## amorphous InGaZnO4 of low density (5.53 g/cm³), O atom (bonded to 1 Ga and 2 Zn; 3.11 Å from the defect) at an O vacancy holding one H (charge +1; as H on metal; the missing O was bonded to 1 In and 2 Zn; nearest metals Zn at 1.5 Å, Zn at 1.6 Å, In at 2.5 Å, Ga at 2.9 Å and Zn at 3.4 Å)
HSE06 on r²SCAN geometries results
remark: such values missed their lab check; a learned potential made the glass
quadrupole coupling C_Q of ¹⁷O: 4.69 MHz